Computed values

| Crystal | Space group | Case | Functional | Work function [eV] |
|---|---|---|---|---|
| Mg3Mn4Si4 | Immm | (011) surface | r²SCAN | 3.82 |